[r2SCAN+rVV10] Mn5As2Se2 [P3m1] (remark: the magnetic order is undecided): net magnetization = 0.00 μ_B/atom
[r2SCAN] Ca4PdO6 [R-3c]: mass density = 4.33 g/cm^3, E_hull (compound itself excluded from the hull) = -2 meV/atom, E_coh per atom = 5.22 eV/atom
[HSE06] TlAuS2 [P4/mbm]: theoretical minimum direct energy gap = 1.28 eV
[HSE06] Cs3Sn2I2Cl5 [I4/mmm]: theoretical bandgap = 1.90 eV
[r2SCAN+rVV10] SrEu(CO3)2 [Pm] (remark: the magnetic order is undecided): net magnetization = 0.70 μ_B/atom
[r2SCAN+rVV10] Mn5Fe2S8 (manganese iron sulfide) [Amm2]: net magnetization = 0.33 μ_B/atom
[HSE06] HgHfO3 [R-3c]: theoretical bandgap = 2.81 eV
[PBE+U] CaFeO3 (calcium iron oxide) [Pnma]: ΔH_f = -2.20 eV/atom
[r2SCAN+rVV10] CuGaSi2As4 [I-42m]: theoretical bandgap = 0.21 eV
[PBE] CrV3N4 (chromium vanadium nitride) [P-6m2]: net magnetization = 0.00 μ_B/atom
[r2SCAN] Y2MgGe2 [P4/mbm]: ΔH_f = -0.88 eV/atom
[r2SCAN+U] Mn16O31 (manganese oxide) [Amm2]: shear modulus G = 109 GPa, modulus of elasticity in tension = 281 GPa